Calculated properties

indium phosphide [No. 216], iron on the indium sublattice at the In-core 90° Shockley partial dislocation, Burgers vector 1/6⟨112⟩, line along ⟨110⟩, glide plane (111), core structure: glide set, with the double-period reconstruction, one defect per 16.7 Å of line by r2SCAN (remark: not checked against measurements) => charge transition level ε(0/-1) in the bulk, relative to the VBM 0.71 eV
single Ag adatom at a close-packed step of Ta(110) by PBEsol => dNN(Ta) at the step foot 2.69 Å, AIM atomic charge at the step's foot -0.52 e, unsigned Hirshfeld atomic spin moment at the foot of the step 0.00 μB
rock-salt magnesium oxide, hydrogen interstitial defect next to titanium substituting for magnesium, charge -1, spin 1, about C3v symmetry, nucleus: O with 5 Mg at 1.95 to 2.25 Å, 1 H at 2.10 Å and 1 Ti at 2.24 Å, 2.24 Å from the atom with the most spin, mean of 3 alike by r²SCAN on HSE06 geometries (remark: in a test radical the isotropic part was over 25% off the all-electron value) => ¹⁷O isotropic hyperfine coupling constant -1.94 MHz, anisotropic part b of the ¹⁷O hyperfine interaction (A∥ = a_iso + 2b) 1.67 MHz
amorphous In-Ga oxide (In:Ga = 1:1), In atom (bonded to 4 O; to 5 O without the defect; 2.15 Å from the defect) at an O vacancy with one H 3.0 Å away (charge +1; as H on metal; the missing O was bonded to 2 In and 2 Ga; the metals nearest to the vacant site are In at 2.2 Å, Ga at 2.4 Å, Ga at 2.4 Å, In at 2.8 Å and Ga at 3.4 Å) by HSE06 on r²SCAN geometries (remark: such values missed their lab check, which had only other elements; a learned potential made the glass) => indium-115 quadrupolar coupling C_Q -145 MHz
sphalerite-type AlN with Fe occupying 16.7% of the cation sublattice, stress-free, one quasi-random Al40Fe8N48 cell by LDA (remark: not checked against measurements; an electronic state is unsure) => a lattice parameter 4.351 Å
diamond(111), with one H on each top C atom, after adsorbing 2.3 O per nm², 0.88 nm² cell by r²SCAN+rVV10 => ⟨q_Bader⟩ before modification, surface C sites taking up 1 added O 0.02 e, mean Bader charge of surface C bonded to 1 added O, after modification 0.47 e, average initial length of the C–C back bonds left unbroken by the modification, for surface C atoms that bond to 1 added O 1.532 Å, post-modification average C–C back-bond distance (unbroken bonds) at surface C sites with 1 added O 1.540 Å
vanadium aluminum carbide [No. 194], germanium interstitial defect by r2SCAN => atomic magnetic moment of germanium 0 μB, relaxation volume 15.5 Å3, nearest Ge–Al separation 2.25 Å, nearest Ge–V separation 2.67 Å
conversion of the ring species cyclo[CH2CH2CH2CH2CH2CH2CH2CH2]* to cyclo[CH2CH2CH2CH2CH2CH2CH2CH]* with release of H* onto Ir(100) by harmonic transition-state theory on optB88-vdW//rev-vdW-DF2 (remark: the same calculation in rev-vdW-DF2 missed its lab check on barriers) => log10(kf/s⁻¹) at 200 °C 8.0, log10(kf/s⁻¹) at 300 °C 8.8, log10(kf/s⁻¹) at 400 °C 9.4, log10(k_rev/s⁻¹) at 300 °C, per site at unit coverages 6.5, log10 of the reactive sticking probability at 300 °C 0.0
reaction SiF* → F* + Si* on Si-terminated tetragonal WSi2(112) precovered with 4.8 Cl per nm², 1.24 nm² cell by harmonic transition-state theory on rev-vdW-DF2 (remark: this method missed its lab check on clean surfaces' barriers) => log10(kf/s⁻¹) at 200 °C -2.3, log10(kf/s⁻¹) at 300 °C 0.3, log10(kf/s⁻¹) at 400 °C 2.1
a-InGaZnO4 at a low density of 4.75 g/cm³, O atom (neighbours Ga at 1.80 Å (which has 4 O), In at 2.17 Å (5 O), In at 2.29 Å (5 O)), defect-free, quenched sample 6, 1 eV broadening, energy scale calibrated to ZnO's measured peak by r²SCAN with half a core hole (remark: such values missed their lab check; a learned potential made the glass) => onset energy of the oxygen K-edge NEXAFS spectrum at the 0.25 Mb level 531.15 eV, centroid energy of the O K-edge absorption spectrum between 528 and 548 eV 538.54 eV, O K-edge XAS peak position (1st of 3 peaks) 533.3 eV, O K-edge absorption peak energy (2nd of 3 peaks) 539.0 eV, photon energy at the 3rd of 3 O K-edge absorption maxima 543.4 eV
Ti2CN [No. 141], interstitial tantalum (Ta(i)) diffusion, an ordered alloy by r2SCAN (remark: not checked against measurements) => migration energy along [100] 2.08 eV, upper bound on the 3D migration barrier 2.85 eV, highest saddle-point energy along the Ta diffusion path relative to bulk Ta 11.19 eV
Si4O5N2 on Si(001), Si dangling bond (backed by three Si, a model of the Pb1 centre) with Al in place of the Si near the interface, 1.1 Å into the Si from interface 2 by HSE06 (remark: one site in one model) => total spin magnetic moment (q = +1) 1 μB, minimum bond length at the Al atom (Al–O bond), charge state +1 2.010 Å, IAO atomic charge of Al for the defect in charge state +1 0.24 e, highest Hirshfeld atomic spin density, on Al, q = +1 0.50 μB
Zn(C2H5)2(ads) on W(110) by optB88-vdW//rev-vdW-DF2 (remark: the same calculation in rev-vdW-DF2 missed its lab check on binding energies; some starts fell apart, so it may be short-lived) => adsorption free energy in the harmonic approximation at 200 °C and 10 Pa -0.52 eV, adsorption free energy in the harmonic approximation at 300 °C and 10 Pa -0.26 eV, adsorption free energy in the harmonic approximation at 400 °C and 10 Pa 0.00 eV
NO(ads) on Mo(110) with an initial acetylacetonate coverage of 2.3 per nm², 1.75 nm² cell, acac: acetylacetonate by r²SCAN+rVV10//rev-vdW-DF2 (remark: the same calculation in rev-vdW-DF2 missed its lab check on clean surfaces; the layer has a lower arrangement that the search missed) => adsorption energy (negative values indicate binding) -3.79 eV
supported Rh4 cluster on SiO2(101) in the α-cristobalite phase (NH2 density 4.9 nm⁻²) by r²SCAN+rVV10 (remark: the surface is metastable, as it has a lower form; this method missed its lab check; reactions weren't searched for, so a lower one may exist) => energy of a surface-bond-breaking form relative to the ground-state intact form -0.64 eV
wet-chemical step in which aqueous HF2⁻ breaks the Si-Br bond on post-halogen-etch silicon (modeled as the cluster Si(SiH3)3-Br), 4 further explicit waters, etchant at 1 mol/L, associative path by LC-ωPBE-D3(BJ)/SMD//B3LYP-D4 (remark: this method missed its lab check; the change with temperature is unreliable; rough, as its top isn't a saddle) => decadic logarithm of the Eyring–Polanyi rate per bond in s⁻¹ at 80 °C with etchant at 1 mol dm⁻³ 7.9
reaction Mo(N(CH3)2)2* + H* → Mo(N(CH3)2)* + HN(CH3)2* on Mo/Si-terminated tetragonal MoSi2(110) by harmonic transition-state theory on rev-vdW-DF2 (remark: this method missed its lab check on barriers; the saddle is only one stage's, and another may be higher; DFT didn't follow the whole path) => log10 of the forward rate constant in s⁻¹ at 200 °C, per site at unit coverages -2.3, log10 of the forward rate constant in s⁻¹ at 300 °C, per site at unit coverages 0.4, log10 of the forward rate constant in s⁻¹ at 400 °C, per site at unit coverages 2.3, log10(k_rev/s⁻¹) at 300 °C, per site at unit coverages 6.9
gas-phase ligand-exchange reaction WOF4 + SiH2Cl2 → WH(O)F3 + SiHCl2F by CCSD(T)//ωB97X-D3(BJ) (ωB97X-V for some structures) (remark: not checked against measurements; its basis overbinds saddles with such heavy atoms, so the barrier is probably too low) => 298 K activation enthalpy for the singlet channel measured from the separated-reactant asymptote 71.4 kJ/mol
amorphous 5:1:3 indium-gallium-zinc oxide, Ga atom (bonded to 4 O; 2.96 Å from the defect) at an O vacancy (charge +2; the missing O was bonded to 2 In and 1 Ga; nearest metals In at 1.4 Å, In at 2.5 Å, Zn at 2.9 Å, Ga at 3.0 Å and Zn at 3.3 Å) by r2SCAN (remark: such values missed their lab check; a learned potential made the glass; includes a lasting rearrangement of the glass; the sign means little, as η is near 1) => gallium-71 quadrupolar coupling C_Q 10.0 MHz, electric-field-gradient (EFG) asymmetry η 0.96
amorphous In-Zn-O with In:Zn = 1:3, Zn atom (with a share of the trapped electrons; neighbours O at 1.95, 2.02 and 2.12 Å; nearest metal Zn at 2.48 Å; 1.62 Å from the defect) at an O vacancy (charge 0; the missing O was bonded to 4 Zn; nearest metals Zn at 1.6 Å, Zn at 1.8 Å, Zn at 1.9 Å, Zn at 2.1 Å and Zn at 3.5 Å) by r²SCAN ΔSCF (remark: not checked against measurements; a learned potential made the glass) => zinc 2p core-level binding energy minus its mean value in the film without defects 0.17 eV
the intermediate in the aqueous cleavage of the Si-O bond of Si(OH)2-O in the ring Si(OH)2O(SiH2O)4 (a cluster model of SiO2) by OH⁻ with N(CH3)4⁺, 3 further explicit waters, etchant at 1 mol/L, its parts already together, associative path; at this point: adduct by ωB97M-V/SMD//B3LYP-D4 => Si-O Wiberg bond order (bond to the leaving group) 0.52, IAO charge on the central Si atom 1.84 e, intrinsic atomic orbital (IAO) charge of the departing oxygen -1.01 e
gaseous Ta(O)H2, name: dihydridooxotantalum by G0W0@ωB97X-D3(BJ)//ωB97X-D3(BJ) (remark: not checked against measurements) => IE of occupied level 1, numbered from the top with degenerate levels merged 8.4 eV, IE of occupied level 2, numbered from the top with degenerate levels merged 11.2 eV, IE of occupied level 3, numbered from the top with degenerate levels merged 12.3 eV, IE of occupied level 4, numbered from the top with degenerate levels merged 12.4 eV, IE of occupied level 5, numbered from the top with degenerate levels merged 12.7 eV, IE of occupied level 6, numbered from the top with degenerate levels merged 12.8 eV
wurtzite aluminum nitride, sulfur substituting for nitrogen next to boron substituting for aluminum, charge 0, spin 1/2, about Cs symmetry, nucleus: Al with 4 N at 1.86 to 1.90 Å, 4.81 Å from the atom with the most spin, mean of 2 alike by HSE06 (remark: this charge is never the stable one; the isotropic part lacks core polarization) => isotropic ²⁷Al HFCC 20.2 MHz, ²⁷Al anisotropic hyperfine constant b (A∥ = a + 2b) 0.83 MHz
bare Rh(111), reaction Me* → CH2* + H* (ligand's decomposition on a metal; following CH4 → Me* + H), 0.99 nm² cell by r²SCAN+rVV10 (remark: r2SCAN+rVV10's magnetism here may be an artefact) => R(C-H) in the transition-state geometry, bond broken 1.59 Å, lower bound on the imaginary frequency of the transition state 816 cm⁻¹